Crystal	Symmetry	Case	Theory	Remark	Result
hexagonal vanadium aluminum carbide	P63/mmc, hexagonal	MAX structure, stretched along [2-1-10] with every other stress component held at zero	r2SCAN	run without spin, though a magnetic state lies lower at the highest stress; past the first instability in r2SCAN	smallest Christoffel matrix eigenvalue ρv² over all directions at 20% tensile strain -111.6 GPa
the gas-phase oxidative addition Ru(CH2CHCH2)2 + NH3 → RuH(CH2CHCH2)2(NH2)	-	-	transition-state theory with Eckart tunneling on PBE0-D3(BJ)//ωB97X-D3(BJ)	the same calculation in ωB97M-V missed its lab check on rates; may be far slower at low pressure	base-10 logarithm of the limiting high-pressure rate constant k∞ in cm³ molecule⁻¹ s⁻¹ at 100 °C -16.0; base-10 logarithm of the limiting high-pressure rate constant k∞ in cm³ molecule⁻¹ s⁻¹ at 200 °C -15.6; base-10 logarithm of the limiting high-pressure rate constant k∞ in cm³ molecule⁻¹ s⁻¹ at 300 °C -15.3; base-10 logarithm of the limiting high-pressure rate constant k∞ in cm³ molecule⁻¹ s⁻¹ at 400 °C -15.0
adsorbate-free InAs(110)	-	reaction SbH3(g) → SbH2* + H* (dissociative adsorption; SbH2 goes to the In atom and H to the As atom) at two bonded surface atoms (bare In and bare As), 1.57 nm² supercell	HSE06-D3(BJ)//r2SCAN+rVV10	r2SCAN+rVV10 missed its lab check on barriers	energy barrier measured from the adsorbed state 1.09 eV; ΔE‡ measured from the infinitely separated reactants 0.28 eV; Ea,rev 1.08 eV
surface-fluorinated (-111)-oriented monoclinic HfO2 (fluorine areal density 18.3 nm⁻²)	-	O atom (bonded to C) of intact adsorbed CoCp(CO)2, coverage 0.76 × 10¹⁴ cm⁻²	HSE06 ΔSCF on r2SCAN+rVV10 geometries	not checked against measurements; the surface is metastable, as it has a lower form; a bond of the surface opens	core-level O 1s binding-energy shift (relative to O bonded to C in gaseous CoCp(CO)2) 0.39 eV
the aqueous oxidation of the Si-H bond of Si(CH3)3-H (a cluster model of hydrogen-rich SiC or SiCO) by HO2⁻	-	3 further explicit waters, etchant at 1 mol/L, a second alternative to the lowest path found, multistep oxidation	LC-ωPBE-D3(BJ)/SMD//B3LYP-D4	this method missed its lab check	Gibbs free energy barrier at 25 °C (largest rise from the reactants or any preceding minimum) 137.6 kJ mol⁻¹
monoclinic zirconium dioxide	-	N atom occupying an O lattice site adjacent to a Hf atom occupying a Zr lattice site (N_O–Hf_Zr), charge -1, on the O site with 4 Zr at 2.15 to 2.27 Å, atom: Hf with 6 O at 2.07 to 2.27 Å and 1 N at 2.18 Å, part of the defect	r2SCAN ΔSCF	such values missed their lab check, which had only other elements; the frozen core may make Hf's shifts 10 to 20% too large	ΔEB(Hf 4f) relative to Hf_Zr (q = 0) -0.44 eV; Hf 4f BE shift due to initial-state effects, relative to the Hf-on-Zr defect at q = 0 -0.35 eV; core-hole screening contribution to the Hf 4f binding-energy shift with respect to substitutional Hf_Zr with charge 0 -0.09 eV
HfZrO4	Pc	Ga on Hf's site next to a vacancy of O, on the O site with 2 Hf + 1 Zr neighbours at a mean 2.11 Å, net spin 1 μB at charge -2 and 0 μB at charge -3	HISS	it has rearranged away from the named sites; such values missed their lab check	Franck–Condon energy EFC in final charge state -2, from the ground-state geometry of initial charge state -3 0.93 eV; Huang–Rhys factor S for relaxation in charge state -2 from the geometry of charge state -3 34; effective vibrational energy ħΩ of the charge -2 state along the -2/-3 configuration coordinate 21 meV; Franck–Condon energy EFC in final charge state -3, from the ground-state geometry of initial charge state -2 0.87 eV; Huang–Rhys factor S for relaxation in charge state -3 from the geometry of charge state -2 28; effective vibrational energy ħΩ of the charge -3 state along the -2/-3 configuration coordinate 23 meV
4H-silicon carbide	-	P atom occupying a Si lattice site adjacent to a Mg atom occupying a Si lattice site (P_Si–Mg_Si), most stable geometry for each charge state	HSE06	not checked against measurements	Ω_rel at q = 0 4.7 Å³; biaxial strain coefficient of the formation energy, (001) plane, tensile strain positive, charge state q = 0 -124 meV/%; strain sensitivity of the defect formation energy under [100] uniaxial tensile stress, signed minimum over orientations (q = 0) -95 meV/%; dE_f/dε for uniaxial stress ∥ [100] (ε > 0 in tension, q = 0, max. over orientations) -19 meV/%
rhombohedral LAO	-	Sn atom occupying an Al lattice site (Sn_Al), most stable geometry for each charge state	HSE06	rough, as the host's stress is far from linear; not checked against measurements	CTL (+1/-1) referenced to the valence band edge, cell volume changed hydrostatically by -1.5% 5.406 eV; CTL (+1/-1) referenced to the valence band edge, cell volume changed hydrostatically by +1.5% 5.210 eV
monoclinic ZrO2, space group P21/c, with Ge on 6.25% and Ti on 6.25% of cation sites	-	relaxed lattice parameters and positions (zero stress), one Zr28Ge2Ti2O64 SQS, no configurational averaging	r2SCAN+rVV10	-	density (ρ) 5.731 g cm⁻³; effective polar optical phonon frequency 331 cm^-1
amorphous In-Ga-Zn oxide (In:Ga:Zn = 2:1:2)	-	O atom (bonded to 1 In and 2 Ga at 1.83 to 2.09 Å), defect-free, quenched sample 5	r2SCAN with semicore states	such values missed their lab check; a learned potential made the glass	C_Q (e²qQ/h) of ¹⁷O 5.44 MHz
reaction Si3H8* → SiH3SiH2SiH2* + H* on Si-terminated MnP-type RhSi(011) (axes b < a < c) precovered with 10.1 F per nm²	-	supercell area of 1.58 nm²	rev-vdW-DF2	the layer has a lower arrangement that the search missed; the surface itself rearranges; counts from the reactant's rearranged layer; may include a further rebuilding of the surface; a lower path, on which other bonds change too, may exist; the barrier may be too low, as DFT didn't follow the whole path; DFT didn't follow the whole path	dTS(Si-H), breaking bond 2.33 angstrom; magnitude of the TS imaginary frequency with the slab atoms held fixed 228 cm^-1; Q_ads^TS (Bader, net) 0.48 e; zero-point vibrational energy correction to the forward reaction barrier -0.04 eV
bare Ir(111)	-	N atom (bonded to 2 C and Hf, and to Ir of the surface; one of 2 alike) of intact adsorbed Hf(NEtMe)4, coverage 0.63 per nm²	r2SCAN ΔSCF on r2SCAN+rVV10 geometries	not checked against measurements	core-level N 1s binding-energy shift (relative to N bonded to 2 C and Hf in gaseous Hf(NEtMe)4, after adding the adsorbate-free surface's work function) 0.69 eV; initial-state part of the N 1s shift (relative to N bonded to 2 C and Hf in gaseous Hf(NEtMe)4, after adding the adsorbate-free surface's work function) 3.12 eV; final-state (screening) part of the N 1s shift (relative to N bonded to 2 C and Hf in gaseous Hf(NEtMe)4, after adding the adsorbate-free surface's work function) -2.43 eV
In2O3 (Ia-3) with P on 6.25% of the In sites (1.9×10²¹ cm⁻³)	-	periodic array of neutral dopants, site beside 6 O, at the undoped r2SCAN lattice, site symmetry 2, no spin-orbit coupling	LAK on r2SCAN geometries	the same calculation in HSE06 missed its lab check; the host is distorted throughout the cell	electron optical effective mass 0.754 m_e; unscreened Drude plasma energy 2.64 eV
clean Mo(110) surface	-	band of the rock of CH2 bonded to C and three Mo (one mode per cell) at the reacting site after the step ZnEt2 → ZnEt* + Et*, 1.1 nm² surface cell	PBEsol	such values missed their lab check in r2SCAN+rVV10; the product may have lower forms	harmonic vibrational frequency 648 cm^-1
zinc-blende gallium phosphide	-	interstitial H atom adjacent to a Zn atom occupying a Ga lattice site (H_i–Zn_Ga), defect charge of 0	r2SCAN	such values missed their lab check, which had only other elements; one k-point can split like atoms by about 0.3 eV	initial-state P 2p core-level binding energy shift relative to the pristine crystal for an atom 2.4 Å from the defect center 0.45 eV; initial-state P 2p BE shift vs. the perfect crystal (avg. of 3 atoms, 2.6 Å from defect center) -0.24 eV; initial-state Ga 2p BE shift vs. the perfect crystal (avg. of 3 atoms, 3.7 Å from defect center) 0.06 eV; initial-state Ga 2p BE shift vs. the perfect crystal (avg. of 4 atoms, 3.9 Å from defect center) -0.04 eV; initial-state Ga 2p BE shift vs. the perfect crystal (avg. of 3 atoms, 4.2 Å from defect center) -0.07 eV